DFT results

compound, case, functional, remark, "spread (σ) between samples of the lowest formation energy plus long-range migration barrier, charge +1 [eV]"
H at an interstitial site in amorphous In-Ga-Zn oxide (In:Ga:Zn = 3:2:1 at. ratio), "Fermi energy at EC, chemical potential set by ½H2", HISS, "a learned potential made the glass; the activation energy is too high, to judge by measurements", 0.09
H at an interstitial site in amorphous In-Ga-Zn oxide (In:Ga:Zn = 1:1:2 at. ratio), "Fermi energy at EC, chemical potential set by ½H2", HSE06 (relaxed in HSE06), "a learned potential made the glass; the activation energy is too high, to judge by measurements", 0.09
a-In-Zn-O (In:Zn = 5:1) containing an H_i defect, "Fermi energy at EC, chemical potential set by ½H2", HISS, "a learned potential made the glass; the activation energy is too high, to judge by measurements; some of HISS's saddles weren't converged", 0.10
H at an interstitial site in amorphous In-Sn-Zn oxide (In:Sn:Zn = 3:1:2 at. ratio), "Fermi energy at EC, chemical potential set by ½H2", HSE06 (relaxed in HSE06), "a learned potential made the glass; the activation energy is too high, to judge by measurements on In-Ga-Zn oxides", 0.11